Within PBEsol ΔSCF on r²SCAN+rVV10 geometries, a surface Al atom (bonded to 3 O, and to O of the adsorbate; 0.3 Å above the adsorbate-free surface's top heavy atom; one of 3 alike) beside intact adsorbed Ti(OiPr)4 on bare alpha-Al2O3 (0001) (adsorbed at an areal density of 0.73/nm²) (remark: its lab check passed, but had no case like this; its calibration, in a metal, may not carry over) is found to have a core-level Al 2p3/2 binding energy (from the vacuum level of the adsorbate-free surface, calibrated to one measured line) of 78.27 eV.